When antiperovskite Sc3InN (space group Pm-3m) is calculated with DFT (PBEsol), the density of states within about 0.4 eV of the Fermi level is 0.455 states/eV per atom.
When CaNi4S8 (space group R-3m) is calculated with r2SCAN meta-GGA, the density of states within about 0.4 eV of the Fermi level is 0.734 states/eV per atom and the highest zone-centre vibration of the computed cell is 358.1 cm⁻¹.